PET-OMat-S (machine-learned potential) gives Ag4 La2 Mg4 Nd1 (Immm) a Debye temperature from elastic constants of 166.1 K.